Simulation summary

According to MACE-MPA-0 (machine-learned potential), La2ScAlO6 (P4/mmm) (at 5 GPa) has an average volume per atom of 12.0 A^3/atom.
At the HSEsol level, Sn₄Ge₂Se₃Te₃ (No. 156) (remark: doubtful: the gap is so narrow that the bands may be crossed or inverted) shows a calculated min. direct gap of 0.141 eV.